First-principles data

amorphous indium gallium zinc oxide with an atomic ratio of In:Ga:Zn = 3:2:1, In atom (neighbours O at 2.05, 2.06, 2.15, 2.18 and 2.28 Å; nearest metal Ga at 2.86 Å; 2.43 Å from the defect) at an O vacancy (charge +2; the missing O was bonded to 4 In; nearest metals In at 2.3 Å, In at 2.4 Å, In at 2.6 Å, In at 2.7 Å and Ga at 3.3 Å) / LAK on r2SCAN geometries (remark: such values missed their lab check, which had only other elements; a learned potential made the glass; the structure isn't a minimum in HSE06) / indium-115 quadrupolar coupling C_Q: 260 MHz / quadrupole asymmetry parameter η: 0.74
sphalerite-type GaN with Sr and Ti occupying 4.17% and 4.17% of the cation sublattice, respectively, cell and ions relaxed to zero stress, single Ga$_{44}$Sr$_{2}$Ti$_{2}$N$_{48}$ SQS cell / r2SCAN+rVV10 (remark: not checked against measurements) / cell parameter a: 4.536 Å